Computed values

Task: estimate the r2SCAN+rVV10, averaged at 300 K result for In2Te3S2 in Cmc21.
Answer: ⟨mh*⟩ 0.44 mₑ

Task: estimate the r2SCAN, averaged at 300 K result for Sr2VN3 in C2/c.
Answer: ⟨mh*⟩ 1.52 mₑ

Task: estimate the r2SCAN+rVV10, averaged at 300 K result for BaKSb in #194.
Answer: ⟨mh*⟩ 0.23 mₑ

Q: What does r2SCAN+rVV10, averaged at 300 K give for PbCaSb2I4 in #156?
A: The ⟨mh*⟩ is 1.61 mₑ.

Q: What does a calculation of effective masses (r2SCAN on HSE06's structure, without spin-orbit coupling) give for ordered Sn0.5Ge0.5S in #26?
A: The ⟨mh*⟩ is 0.67 mₑ, the DOS effective mass of electrons mde is 0.68 mₑ, the lightest principal electron mass is 0.36 mₑ, the effective electron mass mn* in the direction of largest mass is 0.62 mₑ, the energy separation to the next conduction band at the CBM is 0.60 eV and the valence-band DOS effective mass is 0.75 mₑ.

Q: What does r2SCAN+rVV10, averaged at 300 K give for PbSeO3 (lead selenite) in #11?
A: The ⟨mh*⟩ is 1.95 mₑ.

Task: estimate the r2SCAN, averaged at 300 K result for WBeN2 in #160.
Answer: ⟨mh*⟩ 0.44 mₑ

Q: What does r2SCAN, averaged at 300 K give for CdBaAs2O7 in #2?
A: The ⟨mh*⟩ is 2.74 mₑ.

Q: What does r2SCAN, averaged at 300 K give for Rb2P3 in #69?
A: The ⟨mh*⟩ is 0.906 mₑ.

Task: estimate the r2SCAN+rVV10, averaged at 300 K result for MgIn2Te4 in I-4.
Answer: ⟨mh*⟩ 0.74 mₑ

Task: estimate the r2SCAN, averaged at 300 K result for Ga2SrP2 in #194.
Answer: ⟨mh*⟩ 0.18 mₑ

Q: What does r2SCAN+rVV10, averaged at 300 K give for ordered In0.25Ga0.75Se in #160?
A: The ⟨mh*⟩ is 0.35 mₑ.

Task: estimate the a calculation of effective masses (r2SCAN on HSE06's structure, without spin-orbit coupling) result for Mg3CdO4 in Cmmm.
Answer: ⟨mh*⟩ 1.31 mₑ, DOS effective mass of electrons mde 0.31 mₑ, lightest principal electron mass 0.31 mₑ, effective electron mass mn* in the direction of largest mass 0.33 mₑ, energy separation to the next conduction band at the CBM 3.88 eV and valence-band DOS effective mass 4.96 mₑ

Q: What does r2SCAN, averaged at 300 K give for infinite-layer FeSrO2?
A: The ⟨mh*⟩ is 0.82 mₑ.

Q: What does r2SCAN, averaged at 300 K give for GeTe3I2 in #164?
A: The ⟨mh*⟩ is 0.81 mₑ.

Task: estimate the r2SCAN, averaged at 300 K result for FeTl2BrF4 in #123.
Answer: ⟨mh*⟩ 1.35 mₑ

Q: What does r2SCAN, averaged at 300 K give for AlTlO2 in #155?
A: The ⟨mh*⟩ is 1.30 mₑ.

Task: estimate the r2SCAN+rVV10, averaged at 300 K result for ScBiO2Br2 in #51.
Answer: ⟨mh*⟩ 1.06 mₑ

Q: What does r2SCAN+rVV10, averaged at 300 K give for GaIn2ScCl6 in #225?
A: The ⟨mh*⟩ is 0.64 mₑ.

Task: estimate the r2SCAN+rVV10, averaged at 300 K result for BiLi3S3 in #11.
Answer: ⟨mh*⟩ 0.37 mₑ

Task: estimate the r2SCAN+rVV10, averaged at 300 K result for SrLiAs in #62.
Answer: ⟨mh*⟩ 0.49 mₑ

Q: What does r2SCAN+rVV10, averaged at 300 K give for In4SnTeI4 in I4?
A: The ⟨mh*⟩ is 0.30 mₑ.

Task: estimate the r2SCAN+rVV10, averaged at 300 K result for HgLi2O2 in #139.
Answer: ⟨mh*⟩ 1.93 mₑ

Q: What does a calculation of effective masses (r2SCAN on HSE06's structure, without spin-orbit coupling) give for Lu2O2Se (lutetium oxyselenide) in #164?
A: The ⟨mh*⟩ is 0.73 mₑ, the DOS effective mass of electrons mde is 0.45 mₑ, the lightest principal electron mass is 0.44 mₑ, the effective electron mass mn* in the direction of largest mass is 0.45 mₑ, the energy separation to the next conduction band at the CBM is 1.93 eV and the valence-band DOS effective mass is 2.05 mₑ.